DFT results

optPBE-vdW gives Mg3CuNi2In3 [P-62m] a ΔE$_{f}$ of -0.11 eV/atom.

DFT-LDA predicts that Mg$_{2}$Pd$_{2}$Al [Immm] (+0.5% [001] uniaxial strain) has a mean density of states in a window of roughly ±0.2 eV centred on E$_{F}$ of 0.362 states/eV per atom, an energy relative to the unstrained structure of 0.085 meV/atom and a uniaxial stress (+ tensile, − compressive) of 0.442 GPa.

HSE predicts that GaAlSb$_{2}$ [P3m1] (under uniaxial strain of +2% in the [0001] direction, other dimensions fixed) has a mean distance to the closest neighbouring atom of 2.674 angstrom, a shortest Al–neighbor distance in the first coordination shell of 2.675 angstrom and a d$_{max}$ from Al to its first coordination shell of 2.719 angstrom.

HSE gives BaAg$_{3}$Ga [I4mm] a mean density of states in a window of roughly ±0.4 eV centred on E$_{F}$ of 0.383 states/eV per atom and a highest phonon frequency at q = 0 for the cell used in the calculation of 169.1 cm^-1.

GGA-PBEsol gives Ni$_{2}$Co$_{3}$Pd [P-6m2] (biaxially strained by -0.5% in the (11-20) plane) a volume per atom of 11.2 Å3/atom.

HSE predicts that Zr2CO [R-3m] has a mean density of states in a window of roughly ±0.2 eV centred on E$_{F}$ of 0.232 states/eV per atom, a mean Fermi speed of 7.482 10⁵ m/s, a Hill-averaged shear modulus G$_{H}$ of 121.8 GPa, a Young's modulus (Voigt–Reuss–Hill average) of 306.9 GPa, an elastic modulus C$_{11}$ of 388.9 GPa and an elastic modulus C$_{12}$ of 146.3 GPa.

DFT-LDA gives SrAg2Al3 [P6/mmm] a ΔE$_{f}$ of -0.34 eV/atom.

r²SCAN gives Nb$_{2}$Ta$_{3}$V [R-3m] a mean density of states in a window of roughly ±0.4 eV centred on E$_{F}$ of 1.164 states/eV per atom, a highest phonon frequency at q = 0 for the cell used in the calculation of 317.3 cm^-1 and an E$_{mix}$ (ref. NbV$_{2}$ and NbTa$_{2}$, both Fd-3m) of 1.602 meV/atom.